crystal & case & method & remark & result \\
\hline
subsurface interstitial B beneath the Mo/Si-terminated tetragonal MoSi2(110) surface & B areal density 1.9 nm⁻², energetically preferred site in the top 2.15 Å of the solid & rev-vdW-DF2 & this method missed its lab check on pure metals; metastable, as a structure with a displaced host atom lies lower & absorption energy of B relative to BH3(g) − 3/2 H2(g) (negative = exothermic) -0.37 eV; energy with respect to surface-adsorbed B -0.02 eV \\
interstitial Cl atom beneath the TaSi2(10-12) surface with Si termination & areal chlorine concentration 1.0 nm⁻², lowest-energy configuration with the atom 2.15–4.3 Å below the surface & BEEF-vdW on rescaled rev-vdW-DF2 geometries & the same calculation in rev-vdW-DF2 missed its lab check on pure metals; metastable, as a structure with a displaced host atom lies over 1 eV lower & energy of absorption per Cl atom from HCl gas, releasing ½ H2 gas (negative for exothermic uptake) 7.27 eV \\
Si-terminated C49-TiSi2(021) slab with S in a subsurface interstitial position & axes a < c < b, 1.2 S atoms/nm², most stable site up to 2.37 Å deep & RPBE on rescaled rev-vdW-DF2 geometries & the same calculation in rev-vdW-DF2 missed its lab check on pure metals; the real surface would probably be partly covered by its own adatoms; a host atom moved far off its site; metastable, as a structure with a displaced host atom lies over 1 eV lower & absorption energy E_abs (S from gaseous H2S minus H2, negative values exothermic) 3.12 eV; energy with respect to surface-adsorbed S 4.59 eV \\
H at a subsurface interstitial site of Nb(110) & areal hydrogen concentration 1.6 nm⁻², lowest-energy configuration with the atom 2.15–4.3 Å below the surface & RPBE on rescaled rev-vdW-DF2 geometries & - & E_abs = E(host + H) − E(host) − ½ E(H2, gas) -0.29 eV \\
O at a subsurface interstitial site of Ir(100) & O areal density 1.7 nm⁻², energetically preferred site in the top 2.15 Å of the solid & rev-vdW-DF2 & this method missed its lab check on pure metals; the real surface reconstructs, unlike this one & absorption energy E_abs (O from gaseous H2O minus H2, negative values exothermic) 3.64 eV; energy with respect to surface-adsorbed O 3.25 eV \\
subsurface interstitial H under the Ti(0001) surface & 1.9 H atoms/nm², most stable site 2.15 to 4.3 Å deep & r2SCAN+rVV10 on rescaled rev-vdW-DF2 geometries & magnetic, but relaxed without spin & E_abs = E(host + H) − E(host) − ½ E(H2, gas) -0.62 eV \\
subsurface B_i beneath Si/Ti-terminated Ti5Si3(0001) & areal boron concentration 2.1 nm⁻², lowest-energy configuration with the atom 2.15–4.3 Å below the surface & BEEF-vdW on rescaled rev-vdW-DF2 geometries & the same calculation in rev-vdW-DF2 missed its lab check on pure metals & absorption energy of B relative to BH3(g) − 3/2 H2(g) (negative = exothermic) -2.02 eV; energy with respect to surface-adsorbed B -1.83 eV \\
subsurface interstitial B under the Si-terminated NiSi2(111) surface & 2.0 B atoms/nm², most stable site up to 2.58 Å deep & RPBE on rescaled rev-vdW-DF2 geometries & the same calculation in rev-vdW-DF2 missed its lab check on pure metals; a host atom moved far off its site; metastable, as a structure with a displaced host atom lies lower & absorption energy of B relative to BH3(g) − 3/2 H2(g) (negative = exothermic) 1.48 eV; energy with respect to surface-adsorbed B 0.41 eV \\